First-principles data

Q: What does rev-vdW-DF2 with HSE06 band edges give for an Ar interstitial defect in α-SnO [P4/nmm] (Δμ_i = 0 for all elements, relative to the elemental phases) (remark: an unsure finite-size correction; a lower state may be missing; not converged with the cell's size; not checked against measurements)?
A: The formation energy with Fermi level in mid gap is 4.22 eV and the most stable charge with Fermi level in mid gap is 0.00 e.

Task: estimate the HSE06 result for Br on Ge's site in GeSi3 [P-4m2] (an ordered alloy, with the pure elements as reservoirs) (remark: not checked against measurements).
Answer: formation energy with Fermi level in mid gap 3.09 eV, most stable charge with Fermi level in mid gap 1 e, formation energy with Fermi level at valence band top (charge +2) 2.39 eV, formation energy with Fermi level at valence band top (charge +1) 2.63 eV and formation energy with Fermi level at valence band top (charge 0) 3.37 eV

Q: What does rev-vdW-DF2 with HSE06 band edges give for Cr substituting for Hf in ferroelectric orthorhombic HfO2 (Δμ_i = 0 for all elements, relative to the elemental phases) (remark: not checked against measurements)?
A: The formation energy with Fermi level in mid gap is 5.42 eV and the most stable charge with Fermi level in mid gap is -1 e.

Q: What does rev-vdW-DF2 with HSE06 band edges give for Gd substituting for Y in trigonal YOF (Δμ_i = 0 for all elements, relative to the elemental phases) (remark: the guest's 4f shell is frozen; not checked against measurements)?
A: The formation energy with Fermi level in mid gap is 0.31 eV and the most stable charge with Fermi level in mid gap is 0.00 e.